Simulation summary

DFT (PBEsol) gives SbInF₆ (space group R3̄) ((0001) plane strained biaxially by -0.75%) a strain energy of 0.516 meV atom⁻¹ and an average of the two in-plane principal stresses (tension taken as positive) of -0.053 GPa. PET-OMAD-S (machine-learned potential) predicts that Sr₄Ir₄Ga₂SiGe (space group I4mm) (under uniaxial strain of +2.4% in the [100] direction, other dimensions fixed) has a strain energy of 6.041 meV atom⁻¹ and a uniaxial stress (tension positive) of 3.461 GPa. DFT (PBEsol) predicts that Hf₂Ti₂In (space group Pmmm) ((001) plane strained biaxially by +2%) (remark: doubtful) has a strain energy of 6.549 meV atom⁻¹. r2SCAN meta-GGA gives Ga₄NP₂As (space group Cm) (under uniaxial strain of -3% in the [001] direction) a strain energy of 8.098 meV atom⁻¹ and a uniaxial stress (tension positive) of -4.652 GPa. PET-MAD-S 1.6 (machine-learned potential) gives ordered PbS₀.₂Se₀.₈ (space group C2/m) ((001) plane strained biaxially by +1%) a strain energy of 1.473 meV atom⁻¹ and an average of the two in-plane principal stresses (tension taken as positive) of 0.804 GPa. vdW-DF-cx predicts that wurtzite-derived ZnSiN₂ (under +5.4% shear between [100] and [010]) has a strain energy of 11.46 meV atom⁻¹ and a τ of 6.555 GPa. SevenNet-0 (machine-learned potential) gives YbNi₂As₂ (space group I4/mmm) ((100) plane strained biaxially by -1%) a strain energy of 1.402 meV atom⁻¹ and an average of the two in-plane principal stresses (tension taken as positive) of -1.412 GPa. r2SCAN+D3(BJ) gives C₄Cl₄S₃ (space group P1̄) ((001) plane strained biaxially by +0.75%) a strain energy of 0.155 meV atom⁻¹ and an average of the two in-plane principal stresses (tension taken as positive) of 0.167 GPa. r2SCAN+D3(BJ) gives InAlSe₃ (space group Cmc2₁) ((010) plane strained biaxially by +1.5%) a strain energy of 4.076 meV atom⁻¹ and an average of the two in-plane principal stresses (tension taken as positive) of 1.695 GPa. PET-OMat-S+D3(BJ) (machine-learned potential) predicts that Al5Sb3Te3 (space group Pmm2) (+0.5% biaxial strain in the (001) plane) has a strain energy of 0.318 meV atom⁻¹ and an average of the two in-plane principal stresses (tension taken as positive) of 0.330 GPa. r2SCAN meta-GGA predicts that VPd₇ (space group I4/mmm) (+3% biaxial (110) strain at constant perpendicular cell length) has a strain energy of 33.03 meV atom⁻¹ and an average of the two in-plane principal stresses (tension taken as positive) of 11.05 GPa. PET-OMat-S+D3(BJ) (machine-learned potential) predicts that HgCoC₄N₄Se₄ (space group I4̄) ((001) plane strained biaxially by -0.8%) (remark: doubtful: it relaxed to a cell whose proportions differ from the given one's by over 8%) has a strain energy of 0.142 meV atom⁻¹ and an average of the two in-plane principal stresses (tension taken as positive) of -0.142 GPa.